Computed values

Within r²SCAN+rVV10, tetragonal P42/nmc HfO2 with Y and P substituting 3.12% and 3.12% of the cations, respectively (unstressed, disorder represented by a single Hf30YPO64 quasirandom cell) (remark: the tetragonal cell is distorted, and is tetragonal only on average; the cell is held, and may deform if free) is found to have an effective polar vibrational mode frequency of 207 1/cm. Within RPBE on rescaled r²SCAN geometries, an extra H atom in amorphous W64B20N16 (in one cell, at the most stable site, with nearby atoms W 1.83, W 1.85, W 1.89 Å away, without zero-point energy) (remark: not checked against measurements; a learned potential made the glass) is found to have a solution energy per atom at the most stable site relative to H2 gas of 0.07 eV. Within G0W0@ωB97X-D3(BJ)//ωB97X-D3(BJ), gaseous BBr3(NHMe2) (name: tribromo(dimethylamine)boron) is found to have an ionization energy of occupied level 13, counted from the highest, degenerate levels grouped of 19.2 eV. Within HSE06, interstitial helium (He_i) in disilicon dinitride oxide (Si2N2O) (Cmc21, orthorhombic) (in the lowest-energy configuration along its migration path) (remark: not checked against measurements) is found to have a defect relaxation volume for q = 0 of 3.2 Å3. Within r²SCAN+rVV10, a loss peak (mostly the N-H stretch of hydrogen-bonded NH2 bonded to Hf and Si; the lower in wavenumber of 2 such) in the infrared difference spectrum (after less before, reacting groups only, field normal to the surface, 20 cm-1 line width) of the step N-H* + N-Hf(NH2)3* → (N)2Hf(NH2)2* + NH3 (earlier: HfCl4 binds at N-H and loses Cl as HCl, then NH3 replaces the grafted group's Cl with NH2, releasing HCl (three times)) on (0001)-oriented β-Si3N4 with 6.0 NH2 and 6.0 NH surface species per nm² (slab model with a cell area of 1.5 nm²) (remark: such values missed their lab check in r2SCAN+rVV10; the product may have lower forms) is found to have a vibrational frequency in the harmonic approximation of 3262 1/cm. A lanthanum-on-hafnium substitution next to a tin-on-hafnium substitution (La_Hf–Sn_Hf) in m-hafnium dioxide (lowest-energy configuration for each charge state) was studied in HSE06 (remark: not checked against measurements), where its relaxation volume in charge state -1 with the Fermi level at the valence band maximum equals 15.6 Å3, its relaxation volume for q = -1, EF at the CBM equals 15.5 Å3, its dΔE_f/dε for (001) in-plane biaxial strain (positive in tension), q = -1, εF = 0 at the VBM equals -242 meV/% and its strain coefficient of the formation energy for uniaxial stress along [100], tension positive, charge state q = -1, EF = VBM equals -130 meV/%. the product complex of the gas-phase silylation Rh(EtCp)(cod) + SiH4 → Rh(SiH3)(cod) + EtCpH (singlet; EtCpH: 1-ethylcyclopentadiene, cod: 1,5-cyclooctadiene) was studied in ωB97M-V//ωB97X-D3(BJ) (remark: not checked against measurements), where its enthalpy relative to the separated reactants at 298 K equals 33.7 kJ mol⁻¹. Within DD-RSH-CAM, a tin-on-magnesium substitution (Sn_Mg) in Mg3CdTe4 (P-43m, cubic) (atomically ordered alloy) is found to have a nearest-neighbour distance dNN of Sn (neighbour: Te), charge +2 of 2.76 angstrom, an off-center displacement of Sn (charge state +2) of 0.01 angstrom, a nearest-neighbour distance dNN of Sn (neighbour: Te), charge 0 of 3.06 angstrom, an off-center displacement of Sn (charge state 0) of 0.04 angstrom, a nearest-neighbour distance dNN of Sn (neighbour: Te), charge -1 of 3.02 angstrom and an off-center displacement of Sn (charge state -1) of 1.14 angstrom. Within HSE06, monoclinic HfO2 (P21/c) in which lanthanum takes 6.25% of the metal sites by successively filling neighboring metal planes normal to the polar phase's c axis and is compensated by vacancies at 1.56% of the oxygen positions (Hf30La2O63 cell at its equilibrium lattice parameters) (remark: not checked against measurements) is found to have a one third of the trace of the optical dielectric tensor of 4.24. B adatom on free-standing monolayer 2H-MoSe2 was studied in HSE06 (remark: the same atoms are lower as another defect; such sites, shapes and spins missed their lab check), where its overall spin moment when the charge is -1 equals 2 μB, its d_min(B–Se) in charge state -1 equals 1.98 angstrom, its vertical distance of B above the outermost atomic plane, charge -1 equals 0.05 angstrom and its Bader charge of the B atom in charge state -1 equals 0.65 e. a single manganese adatom at a close-packed step of Al(100) was studied in transition-state theory on r²SCAN+rVV10 (remark: this method missed its lab check on barriers; the adatom is metastable, as it's lower once it enters or rearranges the surface), where its downhill hop rate across the step edge, per path, 25 °C equals 0.00034 s⁻¹, its downhill hop rate across the step edge, per path, 100 °C equals 0.62 s⁻¹, its downhill hop rate across the step edge, per path, 250 °C equals 3300 s⁻¹ and its downhill hop rate across the step edge, per path, 400 °C equals 380000 s⁻¹. Within r²SCAN+rVV10 with HSE06 band edges + a hydrogenic model with r²SCAN's band mass, Er on Cd's site in wurtzite CdS (P63mc) (remark: this method missed its lab check; 4f levels left out) is found to have an ε(+1/0) − Ev of 2.20 eV and a donor ionization energy (+1/0) of 0.03 eV.